First-principles data

cubic K₂MnF₆, Cs_K defect, site fraction 1/8 / DFT (r2SCAN) / substitution energy 0.14 eV
AgTl₂AsSe₄ [P1], Hg_Ag defect, site fraction 1/4 / MS0 (remark: doubtful: it includes the strain energy of another functional's geometry) / substitution energy 0.79 eV
Ta₃MoS₇Se [R3m], neutral Mo_Ta defect (site 2 of 3), 36-site supercell / DFT (LDA) / density of states within about 0.4 eV of the Fermi level 0.506 states/eV per atom
Pd₂CuAs [Fm3̄m], Li_Cu defect, site fraction 1/8 / BEEF-vdW / density of states within about 0.4 eV of the Fermi level 0.437 states/eV per atom